| crystal | space group | system | functional | computed band gap Eg [eV] | experiment |
|---|---|---|---|---|---|
| ZnTe | F-43m | - | GW (G₀W₀@PBEsol) | 1.94 | band gap = 2.25 eV (cubic, 300 K) |
| 3R-LaCuO2 | - | -1.5% (0001) biaxial strain | DFT-r2SCAN | 2.85 | - |